First-principles data

crystal & case & functional & remark & result \\
\hline
a-InZnO (In:Zn = 1:1) & 10 O atoms (those within 4 Å of the defect) at an O vacancy (charge 0; the missing O was bonded to 1 In and 2 Zn; nearest metals In at 1.2 Å, Zn at 1.8 Å, Zn at 1.8 Å, In at 3.4 Å and Zn at 3.5 Å) & r2SCAN meta-GGA & not checked against measurements; a learned potential made the glass & site-averaged initial-state O 1s CLBE shift relative to the same sites without the defect 0.01 eV \\
the reaction Zr(N(CH3)2)4(g) + 2 SiH4(g) → ZrSi2(s) + 4 CH3NCH2(g) + 6 H2(g) & - & r2SCAN+rVV10//rev-vdW-DF2 & this method missed its lab check, putting depositions too far uphill & reaction energy from total electronic energies 4.78 eV; ΔG at 200 °C with each gas at 1 bar -0.21 eV; ΔG at 300 °C with each gas at 1 bar -1.09 eV; ΔG at 400 °C with each gas at 1 bar -1.98 eV \\
wurtzite ZnO with Ca on 8.33% of the cation sites & (0001) film at +1% biaxial strain, one quasi-random Zn44Ca4O48 cell, lowest unconstrained path found for polarization reversal in 48 formula units & HSE06 on r2SCAN+rVV10 geometries & not checked against measurements & energy barrier to polarisation reversal, ΔEb 48.7 meV per formula unit \\
ScF3(100) surface at a six-coordinate site & reaction Sc* + 3 F* + 2 HCOOH(g) → Sc vacancy + ScF(HCOO)2(g) + 2 HF(g) at a top Sc atom (originally bonded to 6 F), 1.62 nm² cell & ωB97M-V//r2SCAN+rVV10 & r2SCAN+rVV10 missed its lab check on which materials etch; includes a rearrangement of the surface; the vacancy's form may be peculiar to r2SCAN+rVV10 & net reaction energy per atom removed 4.12 eV \\